Computed values

We ran HSE on Cu2CrSe4 [P-42m] (remark: doubtful) and found that its hole mass (harmonic mean over directions) is 0.589 m_e.
We ran HISS on ordered Cd0.6Zn0.4Te [Cm, No. 8] and found that its hole mass (harmonic mean over directions) is 0.243 m_e.
We ran r²SCAN on Bi2InS4I [C2/m, No. 12] and found that its hole mass (harmonic mean over directions) is 0.786 m_e.
When SnSiGeSe6 [C2, No. 5] is calculated with r²SCAN (remark: doubtful), the hole mass (harmonic mean over directions) is 0.916 m_e.
When KRhTe2 [P-3m1] is calculated with r²SCAN+D3(BJ), the hole mass (harmonic mean over directions) is 0.649 m_e.
When ordered In0.5Al0.5P0.25Sb0.5As0.25 [Cmm2, No. 35] is calculated with GGA-PBEsol (remark: doubtful: the gap is so narrow that the bands may be inverted), the hole mass (harmonic mean over directions) is 0.082 m_e.
We ran SOGGA on LaBrI2 [P21/m, No. 11] and found that its hole mass (harmonic mean over directions) is 0.680 m_e.
We ran r²SCAN+D3(BJ) on a nanosheet of SbTeCl [P3m1, No. 156] (2 monolayers) and found that its hole mass (harmonic mean over directions) is 1.070 m_e.
We ran SCAN+rVV10 on Al3In3P2As3Sb [Pmm2, No. 25] and found that its hole mass (harmonic mean over directions) is 0.293 m_e and its energy of mixing from In6P2As3Sb and Al6P2As3Sb in the Pmm2 structure is 15.25 meV/atom.
When ordered CaAl1.5Ga0.5B2O7 [R3, No. 146] is calculated with r²SCAN (remark: doubtful), the hole mass (harmonic mean over directions) is 5.828 m_e.
We ran rVV10 on aluminium chloride (AlCl3) [R-3, No. 148] (remark: doubtful) and found that its hole mass (harmonic mean over directions) is 2.006 m_e.
We ran GGA-PBEsol on BaAg2GeSeS3 [Cm, No. 8] and found that its hole mass (harmonic mean over directions) is 0.470 m_e.
When Na2CaMgBr6 [R3, No. 146] is calculated with HSE, the hole mass (harmonic mean over directions) is 0.992 m_e.
We ran DFT-LDA on Ca5Bi2O2 [P4/mmm, No. 123] and found that its hole mass (harmonic mean over directions) is 0.161 m_e, its shear modulus (Hill average) is 39.03 GPa, its Young's modulus (Hill average) is 97.41 GPa, its elastic constant C11 is 107.7 GPa, its elastic constant C12 is 62.90 GPa and its elastic constant C13 is 30.54 GPa.
When KLi2VO4 [I-42m] is calculated with LAK (remark: doubtful), the hole mass (harmonic mean over directions) is 2.985 m_e.
We ran DFT-LDA on BaHfWN4 [P21/m, No. 11] (remark: doubtful) and found that its hole mass (harmonic mean over directions) is 1.344 m_e.
When AuInTe2 [I-42m] is calculated with r²SCAN+SOC, the hole mass (harmonic mean over directions) is 0.575 m_e.
When Hg2Mg3ZnSSe5 [Cm, No. 8] is calculated with GGA-PBEsol, the hole mass (harmonic mean over directions) is 0.307 m_e and the energy of mixing from Hg2Zn4SSe5 and Hg2Mg4SSe5 in the Cm structure is 4.085 meV/atom.
When MgCdZnSe3 [P63mc, No. 186] is calculated with GAM, the hole mass (harmonic mean over directions) is 0.380 m_e.
We ran HSE on Be3HgTe3S [R3m] and found that its hole mass (harmonic mean over directions) is 0.301 m_e, its shear modulus (Hill average) is 32.38 GPa, its Young's modulus (Hill average) is 82.28 GPa, its energy of mixing from Be3HgTe4 and Be3HgS4 in the P-43m structure is 54.54 meV/atom, its Poisson's ratio (Hill average) is 0.271 and its longitudinal speed of sound in a polycrystal is 4.218 km/s.
We ran WC on Ti2SnO6 [P-31m, No. 162] and found that its hole mass (harmonic mean over directions) is 1.331 m_e.
We ran HSE on Mg2SeTe [P4/mmm] (remark: doubtful) and found that its hole mass (harmonic mean over directions) is 0.360 m_e.
When a sheet of BaBi2O4 [R-3m] (1 layer) is calculated with rVV10, the hole mass (harmonic mean over directions) is 0.854 m_e.
When SrLu2F8 [C2/m, No. 12] is calculated with TASK, the hole mass (harmonic mean over directions) is 4.059 m_e.
When MgAgCl3 [P-31m, No. 162] is calculated with N12 (remark: doubtful), the hole mass (harmonic mean over directions) is 1.820 m_e.
We ran GGA-PBEsol on K2Li3AgV2O8 [P-4, No. 81] (remark: doubtful) and found that its hole mass (harmonic mean over directions) is 5.032 m_e.
When MgMn2O8 [P-3m1, No. 164] is calculated with LDA+U (remark: doubtful), the hole mass (harmonic mean over directions) is 2.515 m_e.
We ran mBJ on BaSrZn2O4 [Amm2] (remark: doubtful) and found that its hole mass (harmonic mean over directions) is 1.998 m_e.
When Sc4MoWO12 [Amm2] is calculated with r²SCAN (remark: doubtful), the hole mass (harmonic mean over directions) is 1.907 m_e.
When K2TlBr3 [Immm] is calculated with mTASK (remark: doubtful), the hole mass (harmonic mean over directions) is 1.132 m_e.
When Pb2CdSe3 [P-3m1, No. 164] is calculated with DFT-LDA, the hole mass (harmonic mean over directions) is 0.332 m_e.
We ran r²SCAN on Pb3SnSSe3 [Cm, No. 8] and found that its hole mass (harmonic mean over directions) is 0.168 m_e.